Calculations on Tl2CuBr4 (space group P4/mmm) with r2SCAN yield a magnetic moment of 0.00 μB/atom.
Calculations on Zr2Al3 (space group Fdd2) with r2SCAN yield a magnetic moment of 0.00 μB/atom.
Calculations on Hf2Pt3Zn (space group P4mm) with r2SCAN yield a magnetic moment of 0.00 μB/atom.
Calculations on Pd4Si (space group Cmmm) with r2SCAN yield a magnetic moment of 0.00 μB/atom.
Calculations on Ta3W2Mo4 (space group I4/mmm) with r²SCAN+rVV10 yield a magnetic moment of 0.00 μB/atom.
Calculations on Lu2ZnN (space group Cmcm) with r2SCAN yield a magnetic moment of 0.00 μB/atom.
With r2SCAN, we obtain for MoSn2 (space group I4/mmm) a magnetic moment of 0.00 μB/atom.
With r2SCAN, we obtain for ZnAlSbTe (space group Pmc21) a magnetic moment of 0.00 μB/atom.
With r2SCAN, we obtain for Sr3Ge2O7 (space group I4/mmm) a magnetic moment of 0.00 μB/atom.
Calculations on La5N4Cl (space group C2/m) with vdW-DF3-opt2 yield a magnetic moment of 0.00 μB/atom.
Calculations on Ba4Ir2O9 (space group P-3m1) with r2SCAN (remark: the magnetic order is undecided) yield a magnetic moment of 0.27 μB/atom.
With r²SCAN+rVV10, we obtain for MoGe2 (space group Pnma) a magnetic moment of 0.00 μB/atom.